Computed values

amorphous HfO2 film on a monolayer of WSe2, O atom (bonded to 1 Hf at 1.78 Å; 0.0 Å from the defect's centre; 1.0 Å into the amorphous HfO2 from the interface) at an O dangling bond (backed by one Hf) (charge -1; 1.0 Å into the amorphous HfO2 from the interface) in a stack / PBEsol ΔSCF on HSE06+D3(BJ) geometries (remark: atoms' shifts narrowly missed their lab check; one small model of the interface) / O 1s XPS peak shift toward higher binding energy from the average position inside the amorphous HfO2 before the defect is introduced: -2.64 eV / initial-state (IS) core-level shift ΔEIS of O 1s, with the mean binding energy inside the defect-free amorphous HfO2 taken as zero: -2.35 eV / ΔBE(O 1s), final-state component, w.r.t. avg. BE inside defect-free a-HfO2: -0.29 eV
monoclinic HfO2, La_Hf-F_O pair, charge 0, on the O site with 3 Hf at 2.04 to 2.14 Å, atom: O with 2 Hf at 1.98 to 2.09 Å and 1 La at 2.24 Å, 2.2 Å from the defect / HSE06 ΔSCF on r²SCAN geometries (remark: such values missed their lab check) / O 1s core-level shift relative to the same site in the perfect crystal: -0.41 eV / O 1s XPS chemical shift vs. the mean of all oxygen sites in the defect-free crystal: -0.67 eV
α-cristobalite SiO2(101) with 2.4 OSiMe3 and 2.4 OH per nm², O atom (in a molecule with no bond to the surface; bonded to C and Si; one of 3 alike) of intact adsorbed (3-aminopropyl)triethoxysilane, coverage 0.61 per nm² / HSE06 ΔSCF on r²SCAN+rVV10 geometries (remark: not checked against measurements; one of several forms of this termination) / core-level O 1s binding-energy shift (relative to O bonded to C and Si in gaseous APTES): -0.30 eV
a-HfO2-coated a-InGaZn4O7, O atom (bonded to 3 Hf at 2.02 to 2.38 Å and 1 Zn at 2.04 Å; 1.4 Å from the defect's centre; 3.5 Å into the amorphous HfO2 from the interface) at an O vacancy (charge +2; 3.1 Å into the amorphous HfO2 from the interface) in a stack / r²SCAN ΔSCF on HSE06 geometries (remark: atoms' shifts narrowly missed their lab check; one small model of the interface; includes a wider rearrangement of the stack) / EB(O 1s, with defect) − EB(O 1s, same atom without defect): 0.89 eV
β-Ga2O3, Li_i-In_Ga pair, charge +1, on the Ga site with 6 O at 1.94 to 2.07 Å, atom: O with 1 Li at 1.81 Å, 2 Ga at 1.86 to 2.02 Å and 1 In at 2.12 Å, 1.8 Å from the defect / r²SCAN ΔSCF (remark: such values missed their lab check) / O 1s core-level shift relative to the same site in the perfect crystal: 0.51 eV / O 1s XPS chemical shift vs. the mean of all oxygen sites in the defect-free crystal: 0.29 eV / initial-state component of the oxygen 1s XPS chemical shift, referenced to the same crystallographic site in the defect-free host: 0.50 eV / final-state relaxation contribution to the O 1s BE shift from the perfect-lattice value at the same site: 0.01 eV
amorphous ternary oxide containing indium and zinc in a mole ratio of 2 to 1, O atom (of a hydroxyl; neighbours In at 2.21 Å (which has 5 O), In at 2.25 Å (6 O), In at 2.45 Å (6 O); H at 0.975 Å; 0.98 Å from the defect) at interstitial H (charge +1; as a hydroxyl; nearest metals In at 2.6 Å, In at 2.6 Å, In at 2.6 Å, In at 2.7 Å and Zn at 2.8 Å) / r²SCAN ΔSCF (remark: a learned potential made the glass; includes a lasting rearrangement of the glass; without the cell's charged background, about 0.2 eV higher per unit of positive charge) / O 1s core-level shift (CLS) from the mean O binding energy in the pristine film: 1.89 eV
HfO2 on Ge(001), O atom (bonded to 3 Hf at 2.06 to 2.26 Å; 4.0 Å from the defect's centre; 3.0 Å into the amorphous HfO2 from the interface) at a Ge dangling bond (backed by three Ge) with added Cl (charge 0; 0.2 Å into the amorphous HfO2 from the interface) in a stack / PBEsol ΔSCF on HSE06 geometries (remark: atoms' shifts narrowly missed their lab check; one small model of the interface; includes a wider rearrangement of the stack) / O 1s XPS peak shift toward higher binding energy from the average position inside the amorphous HfO2 before the defect is introduced: -0.38 eV / initial-state (IS) core-level shift ΔEIS of O 1s, with the mean binding energy inside the defect-free amorphous HfO2 taken as zero: -0.12 eV / ΔBE(O 1s), final-state component, w.r.t. avg. BE inside defect-free a-HfO2: -0.26 eV
m-HfO2(001) on a-SiO2, O atom (bonded to 2 Si at 1.62 to 1.66 Å with an angle of 118°; 5.2 Å from the defect's centre; 1.2 Å into the amorphous SiO2 from the interface) at an O vacancy (charge -1; spin moment 1 μB; 2.5 Å into the monoclinic HfO2 from the interface) in a stack / PBEsol ΔSCF on HSE06 geometries (remark: atoms' shifts narrowly missed their lab check; one small model of the interface; the mean of any spin-split line; includes this model's interface dipole) / O 1s core-level shift relative to the mean binding energy inside the defect-free monoclinic HfO2: 0.99 eV